Computed values

A Zn atom (neighbours O at 1.94, 1.96 and 1.98 Å; H at 1.64 Å; nearest metal Zn at 2.85 Å; 1.64 Å from the defect) at interstitial H (charge -1; as H on metal; nearest metals Zn at 1.6 Å, In at 2.1 Å, Zn at 2.1 Å, Ga at 3.0 Å and In at 3.2 Å) in low-density amorphous InGaZnO4 (4.75 g/cm³) was studied in HSE06 on r2SCAN geometries (remark: such values missed their lab check; a learned potential made the glass; usually not the lowest form at this charge), where its ⁶⁷Zn quadrupolar coupling constant C_Q equals 18.2 MHz and its quadrupole asymmetry parameter η equals 0.86.
Within DFT-r2SCAN, a Zn atom (with a share of the trapped electrons; neighbours O at 1.94, 1.94 and 2.37 Å; nearest metal Ga at 2.36 Å; 1.82 Å from the defect) at an O vacancy holding one H (charge -1; as H on metal; the missing O was bonded to 2 Ga and 2 Zn; nearest metals Ga at 1.3 Å, Zn at 1.8 Å, Zn at 2.0 Å, Zn at 3.1 Å and Ga at 3.6 Å) in amorphous In-Ga-Zn oxide (In:Ga:Zn = 1:3:6) (remark: such values missed their lab check; a learned potential made the glass; metals trap two of the electrons, and in HSE06 such forms are almost never as stable as charge +1; includes a lasting rearrangement of the glass) is found to have a ⁶⁷Zn quadrupolar coupling constant C_Q of 39.0 MHz and a quadrupole asymmetry parameter η of 0.63.
A Zn atom (bonded to 4 O and 1 H; to 4 O without the defect; 1.82 Å from the defect) at interstitial H (charge -1; as H on metal; nearest metals Zn at 1.6 Å, Zn at 1.8 Å, In at 2.6 Å, In at 2.8 Å and Zn at 3.2 Å) in amorphous In-Zn oxide (In:Zn = 1:1) was studied in HSE06 on r2SCAN geometries (remark: such values missed their lab check; a learned potential made the glass; usually not the lowest form at this charge; includes a lasting rearrangement of the glass; the sign means little, as η is near 1), where its ⁶⁷Zn quadrupolar coupling constant C_Q equals 14.5 MHz.
A Zn atom (bonded to 5 O at 2.01 to 2.13 Å) in amorphous multicomponent oxide with In, Ga and Zn cations in a mole ratio of 1:1:2 (pristine structure from quench run 4) was studied in HSE06 on r2SCAN geometries (remark: such values missed their lab check; a learned potential made the glass), where its ⁶⁷Zn quadrupolar coupling constant C_Q equals 23.8 MHz.
Within LAK on r2SCAN geometries, a Zn atom (bonded to 4 O; 2.80 Å from the defect) at interstitial H (charge +1; as a hydroxyl; nearest metals Zn at 2.4 Å, Zn at 2.6 Å, Zn at 2.6 Å, Zn at 2.6 Å and Zn at 2.7 Å) in amorphous Ga-Zn oxide (Ga:Zn = 1:5) (remark: such values missed their lab check; a learned potential made the glass; the sign means little, as η is near 1) is found to have a ⁶⁷Zn quadrupolar coupling constant C_Q of 17.8 MHz.